Relaxed structures from a DFT study of these cases:
- MoO2Cl2 adsorbed on a full inhibitor layer of trimethoxy(propyl)silane (bound by Si(nPr)(OMe)3 → SiC6H15O3* + ½ H2; 1.4 per nm²) on bare Co(0001)
- the reaction MoO2Cl2 → MoO2Cl* + Cl* at a full inhibitor layer of trimethoxy(propyl)silane (bound by Si(nPr)(OMe)3 → SiC6H15O3* + ½ H2; 1.4 per nm²) on bare Co(0001)
- the reaction MoO2Cl2 → MoOCl2* + O* at a full inhibitor layer of trimethoxy(propyl)silane (bound by Si(nPr)(OMe)3 → SiC6H15O3* + ½ H2; 1.4 per nm²) on bare Co(0001)
- the reaction Co-[C3H9O3Si]* + MoO2Cl2 → Co-MoOCl2(O[C3H9O3Si])* at a full inhibitor layer of trimethoxy(propyl)silane (bound by Si(nPr)(OMe)3 → SiC6H15O3* + ½ H2; 1.4 per nm²) on bare Co(0001)
- MoO2Cl2 adsorbed on a full inhibitor layer of trimethoxy(propyl)silane (bound by Si(nPr)(OMe)3 → SiC6H15O3* + ½ H2; 1.4 per nm²), less one molecule per cell, on bare Co(0001)
- the reaction MoO2Cl2 → MoOCl2* + O* at a full inhibitor layer of trimethoxy(propyl)silane (bound by Si(nPr)(OMe)3 → SiC6H15O3* + ½ H2; 1.4 per nm²), less one molecule per cell, on bare Co(0001)
- the reaction MoO2Cl2 → MoO2Cl* + Cl* at a full inhibitor layer of trimethoxy(propyl)silane (bound by Si(nPr)(OMe)3 → SiC6H15O3* + ½ H2; 1.4 per nm²), less one molecule per cell, on bare Co(0001)
- the reaction [C3H9O3Si]* + MoO2Cl2 → Cl* + [C3H9O3Si]MoO2Cl* at a full inhibitor layer of trimethoxy(propyl)silane (bound by Si(nPr)(OMe)3 → SiC6H15O3* + ½ H2; 1.4 per nm²), less one molecule per cell, on bare Co(0001)

They can include metastable forms and reference structures, such as a clean host or a free molecule. Learned potentials proposed many of the starting structures, and made any amorphous part.

A slab (C12Cl2Co112H30MoO8Si2, net moment 200.4 μB), relaxed in r2SCAN+rVV10 with the first 56 atoms held:
167
Lattice="13.0347 0 0 -6.5174 11.2884 0 0 0 25" pbc="T T F"
Co 3.724 0.537 6
Co 10.242 0.537 6
Co -0.466 1.344 6
Co 6.052 1.344 6
Co 1.862 2.15 6
Co 8.38 2.15 6
Co 4.19 2.957 6
Co 10.707 2.957 6
Co 0 3.763 6
Co 6.517 3.763 6
Co 2.328 4.569 6
Co 8.845 4.569 6
Co -1.862 5.375 6
Co 4.655 5.375 6
Co 0.465 6.182 6
Co 6.983 6.182 6
Co -3.724 6.988 6
Co 2.793 6.988 6
Co -1.397 7.794 6
Co 5.121 7.794 6
Co 0.931 8.601 6
Co 7.448 8.601 6
Co -3.259 9.407 6
Co 3.259 9.407 6
Co -0.931 10.213 6
Co 5.586 10.213 6
Co -5.121 11.02 6
Co 1.397 11.02 6
Co 5.121 0.269 8.001
Co 11.638 0.269 8.001
Co 0.931 1.075 8.001
Co 7.448 1.075 8.001
Co 3.259 1.881 8.001
Co 9.776 1.881 8.001
Co -0.931 2.688 8.001
Co 5.586 2.688 8.001
Co 1.397 3.494 8.001
Co 7.914 3.494 8.001
Co 3.724 4.3 8.001
Co 10.242 4.3 8.001
Co -0.465 5.107 8.001
Co 6.052 5.107 8.001
Co 1.862 5.913 8.001
Co 8.38 5.913 8.001
Co -2.328 6.719 8.001
Co 4.19 6.719 8.001
Co 0 7.526 8.001
Co 6.517 7.526 8.001
Co -4.19 8.332 8.001
Co 2.328 8.332 8.001
Co -1.862 9.138 8.001
Co 4.655 9.138 8.001
Co 0.466 9.945 8.001
Co 6.983 9.945 8.001
Co -3.724 10.751 8.001
Co 2.793 10.751 8.001
Co 3.679 0.543 9.98
Co 10.242 0.562 10.027
Co -0.479 1.352 10.019
Co 6.081 1.363 10.034
Co 1.837 2.188 10.047
Co 4.207 2.96 10.043
Co 7.021 6.18 10.037
Co 5.124 7.777 10.042
Co 3.259 9.4 10.021
Co 5.601 10.216 10.02
Co 1.386 11.037 10.025
Co 8.388 2.162 10.104
Co 10.693 2.979 10.085
Co 0.016 3.762 10.065
Co 6.54 3.758 10.069
Co 2.312 4.574 10.109
Co 8.861 4.56 10.128
Co -1.867 5.374 10.087
Co 4.657 5.385 10.052
Co 0.496 6.192 10.061
Co -3.705 7.013 10.08
Co 2.806 6.973 10.132
Co -1.389 7.793 10.09
Co 0.96 8.581 10.051
Co 7.459 8.618 10.058
Co -3.249 9.422 10.091
Co -0.934 10.211 10.052
Co -5.119 11.024 10.082
Co 4.997 0.347 11.873
Co 11.64 0.255 11.912
Co 0.896 1.072 11.945
Co 3.191 1.893 11.901
Co -0.419 5.132 11.933
Co 6.073 5.1 11.927
Co 6.539 7.51 11.919
Co 4.687 9.16 11.906
Co 2.79 10.764 11.883
Co 9.773 1.835 12.032
Co -0.967 2.72 11.977
Co 5.555 2.709 12.026
Co 3.744 4.279 11.969
Co 8.392 5.953 12.019
Co 0.037 7.546 12.019
Co -4.177 8.387 12.022
Co 2.398 8.389 12.015
Co 0.496 9.927 11.958
Co 6.97 9.945 12.021
Co 7.434 1.024 12.053
Co 7.882 3.481 12.065
Co -2.32 6.715 12.082
Co 4.267 6.724 12.061
Co -1.828 9.169 12.082
Co -3.715 10.769 12.103
Co 1.376 3.479 12.247
Co 10.28 4.283 12.249
Co 1.872 5.941 12.23
H 0.386 2.35 12.951
O 6.009 1.259 13.42
C -3.227 5.662 13.506
O -0.421 8.991 13.526
C 2.412 4.615 13.56
H 3.511 4.368 13.761
H 8.752 5.764 13.894
H -1.726 7.181 13.92
Mo -0.903 10.758 13.947
Cl -4.834 9.746 13.957
O 2.399 8.5 14.118
Si 9.691 3.304 14.165
O 8.026 3.513 14.237
Si 2.5 6.821 14.187
H 11.105 0.031 14.279
O 9.771 1.603 14.29
C 1.586 3.753 14.317
O 4.18 6.593 14.277
C -2.294 6.379 14.468
H 0.624 4.138 14.65
H 3.095 2.254 14.692
H 4.979 8.468 14.727
H 2.102 10.424 14.737
H -1.508 5.697 14.796
C 10.894 0.935 14.865
H 11.789 1.565 14.864
H 6.058 7.073 14.929
H 6.13 3.44 14.995
H 1.459 1.734 15.078
C 2.136 2.591 15.099
C 5.033 7.426 15.061
C 2.146 9.422 15.173
C 7.148 3.216 15.318
H -3.756 7.728 15.322
H 7.203 2.159 15.592
O 10.379 3.787 15.584
O 1.868 6.63 15.693
C -2.981 7.036 15.654
H 1.201 9.187 15.666
H 10.656 0.64 15.89
H 2.953 9.38 15.91
H 4.754 7.362 16.117
Cl -1.865 10.881 16.054
H 2.291 2.858 16.15
H 7.406 3.841 16.178
H -3.441 6.266 16.279
H -2.267 7.597 16.258
H 3.134 5.128 16.396
C 2.237 5.69 16.678
H 1.423 4.981 16.848
H 9.465 2.392 16.854
C 10.191 3.21 16.865
H 11.144 2.825 17.238
H 9.835 3.981 17.552
H 2.436 6.222 17.612

A slab (C12Cl2Co112H30MoO8Si2, net moment 198.3 μB), relaxed in r2SCAN+rVV10 with the first 56 atoms held:
167
Lattice="13.0347 0 0 -6.5174 11.2884 0 0 0 25" pbc="T T F"
Co 3.724 0.537 6
Co 10.242 0.537 6
Co -0.466 1.344 6
Co 6.052 1.344 6
Co 1.862 2.15 6
Co 8.38 2.15 6
Co 4.19 2.957 6
Co 10.707 2.957 6
Co 0 3.763 6
Co 6.517 3.763 6
Co 2.328 4.569 6
Co 8.845 4.569 6
Co -1.862 5.375 6
Co 4.655 5.375 6
Co 0.465 6.182 6
Co 6.983 6.182 6
Co -3.724 6.988 6
Co 2.793 6.988 6
Co -1.397 7.794 6
Co 5.121 7.794 6
Co 0.931 8.601 6
Co 7.448 8.601 6
Co -3.259 9.407 6
Co 3.259 9.407 6
Co -0.931 10.213 6
Co 5.586 10.213 6
Co -5.121 11.02 6
Co 1.397 11.02 6
Co 5.121 0.269 8.001
Co 11.638 0.269 8.001
Co 0.931 1.075 8.001
Co 7.448 1.075 8.001
Co 3.259 1.881 8.001
Co 9.776 1.881 8.001
Co -0.931 2.688 8.001
Co 5.586 2.688 8.001
Co 1.397 3.494 8.001
Co 7.914 3.494 8.001
Co 3.724 4.3 8.001
Co 10.242 4.3 8.001
Co -0.465 5.107 8.001
Co 6.052 5.107 8.001
Co 1.862 5.913 8.001
Co 8.38 5.913 8.001
Co -2.328 6.719 8.001
Co 4.19 6.719 8.001
Co 0 7.526 8.001
Co 6.517 7.526 8.001
Co -4.19 8.332 8.001
Co 2.328 8.332 8.001
Co -1.862 9.138 8.001
Co 4.655 9.138 8.001
Co 0.466 9.945 8.001
Co 6.983 9.945 8.001
Co -3.724 10.751 8.001
Co 2.793 10.751 8.001
Co 10.249 0.568 10.031
Co 6.043 1.342 10.044
Co -0.449 1.358 10.047
Co 4.182 2.969 10.033
Co 6.536 3.766 10.041
Co 4.656 5.399 10.047
Co 7.017 6.187 10.04
Co -1.392 7.786 10.041
Co 7.463 8.606 10.014
Co -3.268 9.421 10.05
Co -0.944 10.218 10.039
Co 5.585 10.221 10.013
Co 1.395 11.023 10.016
Co 3.721 0.547 10.059
Co 1.851 2.161 10.105
Co 8.385 2.17 10.077
Co 10.696 2.99 10.075
Co 0.024 3.772 10.054
Co 2.324 4.586 10.092
Co 8.861 4.563 10.143
Co -1.875 5.368 10.092
Co 0.494 6.178 10.054
Co -3.706 6.992 10.073
Co 2.797 6.99 10.133
Co 5.122 7.788 10.054
Co 0.944 8.598 10.052
Co 3.259 9.394 10.051
Co -5.111 11.05 10.103
Co 11.653 0.248 11.92
Co 7.44 1.051 11.933
Co -0.957 2.729 11.936
Co 5.595 2.706 11.918
Co -0.475 5.127 11.948
Co 6.063 5.117 11.914
Co -0.003 7.514 11.944
Co 6.551 7.528 11.937
Co -1.845 9.109 11.934
Co 0.451 9.959 11.924
Co 2.799 10.759 11.895
Co 5.162 0.262 12.038
Co 9.783 1.841 12.015
Co 3.267 1.925 12.007
Co 3.742 4.298 11.971
Co 8.384 5.96 12.026
Co 4.254 6.752 12.044
Co -4.175 8.373 11.974
Co 4.682 9.165 11.954
Co 6.974 9.873 11.954
Co 0.87 1.11 12.075
Co 1.391 3.518 12.1
Co 7.855 3.484 12.06
Co -2.331 6.708 12.067
Co 2.309 8.399 12.05
Co -3.726 10.717 12.099
Co 1.83 5.978 12.222
Co 10.252 4.299 12.325
O 3.77 0.602 13.202
C 2.37 4.638 13.485
C -3.298 5.734 13.519
H 3.446 4.495 13.807
H 8.609 5.815 13.758
H 0.853 3.113 13.864
O 0.717 0.914 14.097
O 9.414 1.484 14.071
Si 9.542 3.184 14.144
Mo -5.624 10.47 14.08
O 4.208 6.844 14.182
Si 2.523 6.852 14.171
O 2.27 8.539 14.221
O 7.911 3.57 14.284
C 1.503 3.849 14.438
H 0.908 10.074 14.361
H -2.261 7.313 14.536
H 6.013 5.956 14.579
H 3.379 10.833 14.557
H 11.212 0.706 14.797
H 5.982 3.172 14.838
C -2.635 6.304 14.775
H 0.24 8.472 14.754
C 1.122 9.115 14.849
C 10.134 0.557 14.89
H 7.071 1.773 14.942
H 0.768 4.515 14.892
H 2.971 2.363 15.01
H -1.745 5.714 15.007
C 6.989 2.85 15.108
C 5.066 6.151 15.09
H -0.892 2.89 15.225
Cl -3.758 9.657 15.193
H 4.621 5.201 15.402
C 2.271 3.057 15.483
Cl 5.922 9.4 15.514
O 10.162 3.403 15.649
O 2.013 6.368 15.662
H 8.581 6.995 15.725
H 9.836 0.685 15.934
H 1.335 9.295 15.905
C -3.568 6.409 15.979
H 5.256 6.775 15.963
H 1.596 2.469 16.105
C -1.533 3.195 16.058
H 2.823 3.748 16.127
H 7.186 3.081 16.158
H 9.159 5.418 16.312
H -1.136 4.119 16.488
H 3.087 7.86 16.674
H 11.533 2.412 16.82
H -3.071 6.919 16.806
C 2.43 7.005 16.864
H 1.552 7.349 17.414
H 2.969 6.282 17.481

A slab (C6Cl2Co112H15MoO5Si, net moment 199.3 μB), relaxed in r2SCAN+rVV10 with the first 56 atoms held:
142
Lattice="13.0347 0 0 -6.5174 11.2884 0 0 0 25" pbc="T T F"
Co 3.724 0.537 6
Co 10.242 0.537 6
Co -0.466 1.344 6
Co 6.052 1.344 6
Co 1.862 2.15 6
Co 8.38 2.15 6
Co 4.19 2.957 6
Co 10.707 2.957 6
Co 0 3.763 6
Co 6.517 3.763 6
Co 2.328 4.569 6
Co 8.845 4.569 6
Co -1.862 5.375 6
Co 4.655 5.375 6
Co 0.465 6.182 6
Co 6.983 6.182 6
Co -3.724 6.988 6
Co 2.793 6.988 6
Co -1.397 7.794 6
Co 5.121 7.794 6
Co 0.931 8.601 6
Co 7.448 8.601 6
Co -3.259 9.407 6
Co 3.259 9.407 6
Co -0.931 10.213 6
Co 5.586 10.213 6
Co -5.121 11.02 6
Co 1.397 11.02 6
Co 5.121 0.269 8.001
Co 11.638 0.269 8.001
Co 0.931 1.075 8.001
Co 7.448 1.075 8.001
Co 3.259 1.881 8.001
Co 9.776 1.881 8.001
Co -0.931 2.688 8.001
Co 5.586 2.688 8.001
Co 1.397 3.494 8.001
Co 7.914 3.494 8.001
Co 3.724 4.3 8.001
Co 10.242 4.3 8.001
Co -0.465 5.107 8.001
Co 6.052 5.107 8.001
Co 1.862 5.913 8.001
Co 8.38 5.913 8.001
Co -2.328 6.719 8.001
Co 4.19 6.719 8.001
Co 0 7.526 8.001
Co 6.517 7.526 8.001
Co -4.19 8.332 8.001
Co 2.328 8.332 8.001
Co -1.862 9.138 8.001
Co 4.655 9.138 8.001
Co 0.466 9.945 8.001
Co 6.983 9.945 8.001
Co -3.724 10.751 8.001
Co 2.793 10.751 8.001
Co 3.762 0.546 10.049
Co 10.251 0.554 10.037
Co 4.199 2.975 10.034
Co 10.707 2.97 10.046
Co 6.522 3.764 10.048
Co 6.998 6.187 10.038
Co 0.944 8.609 10.036
Co -5.151 11.029 10.028
Co 1.406 11.038 10.029
Co 6.046 1.333 10.086
Co -0.464 1.355 10.057
Co 1.853 2.157 10.068
Co 8.379 2.158 10.052
Co 0.013 3.77 10.068
Co 2.324 4.578 10.096
Co 8.852 4.573 10.055
Co -1.858 5.393 10.056
Co 4.655 5.401 10.077
Co 0.499 6.175 10.061
Co -3.709 6.991 10.101
Co -1.377 7.779 10.054
Co 5.115 7.784 10.065
Co 7.464 8.62 10.071
Co -3.268 9.393 10.057
Co 3.259 9.406 10.054
Co -0.948 10.239 10.067
Co 5.599 10.214 10.061
Co 2.795 6.99 10.154
Co 3.281 1.872 11.923
Co 0.062 7.509 11.939
Co 4.681 9.158 11.944
Co 0.456 9.976 11.914
Co -3.77 10.795 11.866
Co 2.801 10.802 11.938
Co 11.614 0.284 11.958
Co 0.907 1.066 12.02
Co 7.445 1.077 11.979
Co 9.771 1.905 11.975
Co -0.957 2.697 11.953
Co 5.602 2.672 11.971
Co 7.915 3.482 11.984
Co 3.753 4.269 11.985
Co 10.237 4.313 11.98
Co -0.488 5.12 11.958
Co 6.076 5.095 11.957
Co 8.366 5.886 11.975
Co 6.567 7.538 11.95
Co 2.322 8.427 12.04
Co -1.813 9.097 11.969
Co 1.382 3.456 12.098
Co -2.308 6.726 12.085
Co 4.244 6.739 12.096
Co -4.173 8.3 12.101
Co 6.976 9.931 12.084
Co 5.102 0.242 12.249
Co 1.827 5.926 12.239
C 2.377 4.548 13.451
O -2.697 8.284 13.536
H 3.461 4.502 13.793
H 0.898 2.981 13.851
O 2.375 8.621 14.139
Mo -3.117 10.053 14.062
Cl -5.4 11.196 14.124
Si 2.4 6.924 14.154
O 4.058 6.685 14.284
O -1.712 11.066 14.254
C 1.58 3.708 14.421
H 0.462 9.336 14.596
H 1.801 10.499 14.72
H 3.162 2.288 14.83
H 0.846 4.318 14.948
H 4.87 8.508 14.902
C 1.507 9.464 14.903
H -0.264 6.378 15.005
H 5.936 7.084 14.994
C 4.919 7.444 15.149
C 2.436 2.896 15.379
O 1.737 6.551 15.606
C 0.345 6.535 15.905
H 1.83 2.23 15.994
H 2.99 3.571 16.035
H 1.613 9.229 15.963
H 4.622 7.287 16.187
Cl -3.871 9.365 16.173
H 0.042 7.479 16.363
H 0.152 5.727 16.612

A slab (C6Cl2Co112H15MoO5Si, net moment 199.3 μB), relaxed in r2SCAN+rVV10 with the first 56 atoms held:
142
Lattice="13.0347 0 0 -6.5174 11.2884 0 0 0 25" pbc="T T F"
Co 3.724 0.537 6
Co 10.242 0.537 6
Co -0.466 1.344 6
Co 6.052 1.344 6
Co 1.862 2.15 6
Co 8.38 2.15 6
Co 4.19 2.957 6
Co 10.707 2.957 6
Co 0 3.763 6
Co 6.517 3.763 6
Co 2.328 4.569 6
Co 8.845 4.569 6
Co -1.862 5.375 6
Co 4.655 5.375 6
Co 0.465 6.182 6
Co 6.983 6.182 6
Co -3.724 6.988 6
Co 2.793 6.988 6
Co -1.397 7.794 6
Co 5.121 7.794 6
Co 0.931 8.601 6
Co 7.448 8.601 6
Co -3.259 9.407 6
Co 3.259 9.407 6
Co -0.931 10.213 6
Co 5.586 10.213 6
Co -5.121 11.02 6
Co 1.397 11.02 6
Co 5.121 0.269 8.001
Co 11.638 0.269 8.001
Co 0.931 1.075 8.001
Co 7.448 1.075 8.001
Co 3.259 1.881 8.001
Co 9.776 1.881 8.001
Co -0.931 2.688 8.001
Co 5.586 2.688 8.001
Co 1.397 3.494 8.001
Co 7.914 3.494 8.001
Co 3.724 4.3 8.001
Co 10.242 4.3 8.001
Co -0.465 5.107 8.001
Co 6.052 5.107 8.001
Co 1.862 5.913 8.001
Co 8.38 5.913 8.001
Co -2.328 6.719 8.001
Co 4.19 6.719 8.001
Co 0 7.526 8.001
Co 6.517 7.526 8.001
Co -4.19 8.332 8.001
Co 2.328 8.332 8.001
Co -1.862 9.138 8.001
Co 4.655 9.138 8.001
Co 0.466 9.945 8.001
Co 6.983 9.945 8.001
Co -3.724 10.751 8.001
Co 2.793 10.751 8.001
Co 3.726 0.544 10.035
Co -0.457 1.348 10.038
Co 4.196 2.968 10.047
Co -3.713 7.005 10.04
Co -1.382 7.798 10.05
Co -0.936 10.218 10.037
Co 5.593 10.216 10.038
Co -5.114 11.02 10.046
Co 10.255 0.552 10.051
Co 6.066 1.354 10.071
Co 8.394 2.118 10.058
Co 1.865 2.174 10.07
Co 10.691 2.973 10.081
Co 0.013 3.769 10.06
Co 6.51 3.783 10.051
Co 2.318 4.585 10.096
Co 8.855 4.568 10.071
Co -1.865 5.371 10.066
Co 4.649 5.4 10.084
Co 0.488 6.188 10.067
Co 6.986 6.195 10.062
Co 2.789 6.989 10.145
Co 5.127 7.778 10.1
Co 0.945 8.603 10.059
Co 7.446 8.595 10.07
Co -3.253 9.417 10.051
Co 3.259 9.397 10.05
Co 1.393 11.033 10.054
Co -0.95 2.684 11.943
Co 7.893 3.442 11.926
Co -0.479 5.114 11.947
Co 4.684 9.166 11.95
Co 0.429 9.965 11.941
Co 2.811 10.768 11.919
Co 5.116 0.276 11.966
Co 11.653 0.277 11.963
Co 0.931 1.048 11.95
Co 3.278 1.843 11.953
Co 5.568 2.687 11.991
Co 3.728 4.272 11.984
Co 6.05 5.09 12.032
Co 8.423 5.947 11.955
Co -2.312 6.756 11.965
Co 0.005 7.518 11.974
Co -4.153 8.376 11.963
Co 2.304 8.42 12.048
Co -1.852 9.154 11.976
Co 6.992 9.944 11.975
Co -3.726 10.761 11.977
Co 7.431 1.03 12.077
Co 9.811 1.875 12.06
Co 1.379 3.441 12.104
Co 10.244 4.338 12.099
Co 4.198 6.742 12.084
Co 6.545 7.568 12.076
Co 1.811 5.923 12.237
O 7.067 6.095 13.44
C 2.35 4.543 13.467
H 0.82 2.99 13.774
H 3.418 4.483 13.833
Cl 8.498 1.895 14.07
Mo 7.518 4.356 14.118
O 2.335 8.579 14.146
Si 2.366 6.884 14.166
O 4.018 6.653 14.335
C 1.509 3.696 14.387
Cl 9.782 4.942 14.664
H 0.542 9.5 14.678
H 3.035 2.22 14.8
H 0.761 4.299 14.901
H -0.311 6.375 14.947
H 2.023 10.463 14.878
H 4.838 8.466 14.96
C 1.595 9.466 14.983
O 6.241 3.792 15.067
C 2.303 2.825 15.345
H 5.793 6.998 15.293
C 4.791 7.419 15.272
O 1.674 6.515 15.61
H 1.65 2.152 15.901
C 0.275 6.524 15.865
H 1.671 9.137 16.021
H 2.846 3.455 16.052
H 4.334 7.348 16.261
H -0.027 7.474 16.312
H 0.044 5.72 16.566

A slab (C6Cl2Co112H15MoO5Si, net moment 199.2 μB), relaxed in r2SCAN+rVV10 with the first 56 atoms held:
142
Lattice="13.0347 0 0 -6.5174 11.2884 0 0 0 25" pbc="T T F"
Co 3.724 0.537 6
Co 10.242 0.537 6
Co -0.466 1.344 6
Co 6.052 1.344 6
Co 1.862 2.15 6
Co 8.38 2.15 6
Co 4.19 2.957 6
Co 10.707 2.957 6
Co 0 3.763 6
Co 6.517 3.763 6
Co 2.328 4.569 6
Co 8.845 4.569 6
Co -1.862 5.375 6
Co 4.655 5.375 6
Co 0.465 6.182 6
Co 6.983 6.182 6
Co -3.724 6.988 6
Co 2.793 6.988 6
Co -1.397 7.794 6
Co 5.121 7.794 6
Co 0.931 8.601 6
Co 7.448 8.601 6
Co -3.259 9.407 6
Co 3.259 9.407 6
Co -0.931 10.213 6
Co 5.586 10.213 6
Co -5.121 11.02 6
Co 1.397 11.02 6
Co 5.121 0.269 8.001
Co 11.638 0.269 8.001
Co 0.931 1.075 8.001
Co 7.448 1.075 8.001
Co 3.259 1.881 8.001
Co 9.776 1.881 8.001
Co -0.931 2.688 8.001
Co 5.586 2.688 8.001
Co 1.397 3.494 8.001
Co 7.914 3.494 8.001
Co 3.724 4.3 8.001
Co 10.242 4.3 8.001
Co -0.465 5.107 8.001
Co 6.052 5.107 8.001
Co 1.862 5.913 8.001
Co 8.38 5.913 8.001
Co -2.328 6.719 8.001
Co 4.19 6.719 8.001
Co 0 7.526 8.001
Co 6.517 7.526 8.001
Co -4.19 8.332 8.001
Co 2.328 8.332 8.001
Co -1.862 9.138 8.001
Co 4.655 9.138 8.001
Co 0.466 9.945 8.001
Co 6.983 9.945 8.001
Co -3.724 10.751 8.001
Co 2.793 10.751 8.001
Co 3.727 0.546 10.039
Co -0.459 1.348 10.038
Co 6.502 3.785 10.042
Co -3.715 7.006 10.04
Co -1.383 7.798 10.049
Co 3.261 9.398 10.046
Co -0.933 10.219 10.042
Co 5.593 10.217 10.038
Co -5.113 11.021 10.047
Co 10.256 0.552 10.053
Co 6.068 1.356 10.077
Co 8.394 2.117 10.053
Co 1.866 2.173 10.07
Co 4.195 2.967 10.051
Co 10.689 2.974 10.085
Co 0.012 3.768 10.061
Co 2.317 4.582 10.096
Co 8.859 4.572 10.063
Co -1.866 5.371 10.067
Co 4.65 5.4 10.089
Co 0.487 6.187 10.068
Co 6.983 6.194 10.062
Co 2.791 6.987 10.139
Co 5.128 7.779 10.099
Co 0.944 8.603 10.059
Co 7.446 8.596 10.071
Co -3.253 9.419 10.051
Co 1.392 11.032 10.059
Co -0.952 2.68 11.943
Co 7.888 3.446 11.904
Co -0.483 5.11 11.947
Co 4.686 9.167 11.948
Co 0.435 9.96 11.949
Co 2.814 10.768 11.923
Co 5.123 0.276 11.965
Co 11.655 0.276 11.962
Co 0.931 1.048 11.95
Co 3.276 1.846 11.957
Co 5.573 2.689 11.996
Co 3.727 4.276 11.99
Co 6.049 5.093 12.033
Co 8.418 5.949 11.954
Co -2.316 6.758 11.964
Co -0.001 7.515 11.973
Co -4.156 8.376 11.964
Co 2.304 8.414 12.029
Co -1.856 9.153 11.974
Co 6.992 9.943 11.977
Co -3.727 10.762 11.979
Co 7.44 1.037 12.087
Co 9.799 1.875 12.062
Co 1.378 3.44 12.106
Co 10.24 4.337 12.106
Co 4.202 6.752 12.086
Co 6.55 7.564 12.075
Co 1.805 5.919 12.228
C 2.341 4.545 13.468
O 7.08 6.064 13.458
H 0.792 3.012 13.778
H 3.407 4.499 13.845
Cl 8.545 1.842 14.095
Mo 7.562 4.321 14.093
O 1.991 8.548 14.112
Si 2.32 6.883 14.159
O 3.98 6.794 14.283
C 1.494 3.703 14.39
Cl 9.829 4.906 14.628
H 3.024 2.225 14.786
H 3.675 9.549 14.83
H 0.763 4.318 14.916
H 2.139 10.451 14.861
O 6.28 3.729 15.028
C 2.6 9.476 15.021
H 5.626 7.592 15.228
C 2.287 2.818 15.337
H -0.302 6.298 15.292
C 4.821 6.888 15.44
O 1.754 6.462 15.645
H 5.241 5.904 15.652
H 1.634 2.133 15.879
C 0.404 6.726 16.015
H 2.425 9.149 16.048
H 2.823 3.439 16.058
H 0.214 7.802 16.072
H 4.236 7.228 16.296
H 0.228 6.277 16.992

A slab (C6Cl2Co112H15MoO5Si, net moment 199.5 μB), relaxed in r2SCAN+rVV10 with the first 56 atoms held:
142
Lattice="13.0347 0 0 -6.5174 11.2884 0 0 0 25" pbc="T T F"
Co 3.724 0.537 6
Co 10.242 0.537 6
Co -0.466 1.344 6
Co 6.052 1.344 6
Co 1.862 2.15 6
Co 8.38 2.15 6
Co 4.19 2.957 6
Co 10.707 2.957 6
Co 0 3.763 6
Co 6.517 3.763 6
Co 2.328 4.569 6
Co 8.845 4.569 6
Co -1.862 5.375 6
Co 4.655 5.375 6
Co 0.465 6.182 6
Co 6.983 6.182 6
Co -3.724 6.988 6
Co 2.793 6.988 6
Co -1.397 7.794 6
Co 5.121 7.794 6
Co 0.931 8.601 6
Co 7.448 8.601 6
Co -3.259 9.407 6
Co 3.259 9.407 6
Co -0.931 10.213 6
Co 5.586 10.213 6
Co -5.121 11.02 6
Co 1.397 11.02 6
Co 5.121 0.269 8.001
Co 11.638 0.269 8.001
Co 0.931 1.075 8.001
Co 7.448 1.075 8.001
Co 3.259 1.881 8.001
Co 9.776 1.881 8.001
Co -0.931 2.688 8.001
Co 5.586 2.688 8.001
Co 1.397 3.494 8.001
Co 7.914 3.494 8.001
Co 3.724 4.3 8.001
Co 10.242 4.3 8.001
Co -0.465 5.107 8.001
Co 6.052 5.107 8.001
Co 1.862 5.913 8.001
Co 8.38 5.913 8.001
Co -2.328 6.719 8.001
Co 4.19 6.719 8.001
Co 0 7.526 8.001
Co 6.517 7.526 8.001
Co -4.19 8.332 8.001
Co 2.328 8.332 8.001
Co -1.862 9.138 8.001
Co 4.655 9.138 8.001
Co 0.466 9.945 8.001
Co 6.983 9.945 8.001
Co -3.724 10.751 8.001
Co 2.793 10.751 8.001
Co 3.728 0.544 10.038
Co -0.459 1.343 10.032
Co 4.192 2.968 10.049
Co 6.513 3.768 10.021
Co -1.382 7.797 10.043
Co 3.257 9.402 10.048
Co -0.936 10.22 10.039
Co 5.59 10.21 10.035
Co -5.11 11.02 10.039
Co 1.392 11.028 10.035
Co 10.247 0.565 10.059
Co 6.056 1.351 10.052
Co 8.404 2.149 10.081
Co 1.866 2.172 10.067
Co 10.683 2.969 10.098
Co 0.012 3.765 10.053
Co 2.316 4.584 10.1
Co 8.868 4.587 10.086
Co -1.866 5.368 10.057
Co 4.648 5.398 10.082
Co 0.491 6.191 10.065
Co 6.993 6.183 10.079
Co -3.72 7.004 10.085
Co 2.791 6.992 10.145
Co 5.126 7.779 10.08
Co 0.945 8.606 10.059
Co 7.456 8.603 10.086
Co -3.259 9.404 10.058
Co 0.937 1.047 11.946
Co -0.942 2.675 11.927
Co -0.454 5.119 11.933
Co 4.674 9.157 11.946
Co 0.437 9.973 11.942
Co 2.791 10.774 11.919
Co 5.112 0.27 11.974
Co 11.656 0.272 11.953
Co 7.419 1.076 11.974
Co 3.272 1.846 11.957
Co 5.589 2.678 11.972
Co 7.871 3.511 11.961
Co 3.727 4.256 11.991
Co 6.048 5.065 11.956
Co 8.367 5.934 12.033
Co -2.272 6.751 11.952
Co 0.016 7.531 11.975
Co 6.538 7.537 12.031
Co 2.32 8.415 12.043
Co -1.858 9.156 11.97
Co 6.981 9.976 11.966
Co -3.717 10.75 11.968
Co 9.777 1.826 12.145
Co 1.376 3.444 12.104
Co 10.284 4.358 12.122
Co 4.23 6.729 12.089
Co -4.162 8.354 12.063
Co 1.824 5.929 12.231
C 2.332 4.542 13.463
H 0.772 3.022 13.764
H 3.398 4.471 13.834
Cl 7.962 7.3 13.915
O 9.516 1.723 14.133
Mo 8.851 3.356 14.098
O 10.209 4.483 14.114
O 2.425 8.617 14.132
Si 2.371 6.918 14.151
C 1.475 3.712 14.382
O 4.001 6.609 14.368
H 0.616 9.533 14.629
H 2.972 2.208 14.8
H 2.087 10.527 14.789
H 0.736 4.329 14.895
H -0.345 6.383 14.871
C 1.67 9.528 14.933
H 5.052 8.296 14.997
C 2.245 2.821 15.342
C 4.78 7.301 15.356
H 5.681 6.717 15.531
Cl 7.156 3.782 15.585
O 1.621 6.58 15.572
C 0.216 6.604 15.79
H 1.575 2.153 15.885
H 1.75 9.241 15.983
H 2.786 3.437 16.063
H -0.099 7.584 16.156
H 4.207 7.384 16.282
H -0.03 5.853 16.542
